Computed values

HSEsol run on CuHg2BSe2S2 [P1] (remark: doubtful: it includes the strain energy of another functional's geometry) finished: ΔH_mix relative to CuHg2BS4 (I-4) and CuHg2BSe4 (I-4) = 0.849 meV/atom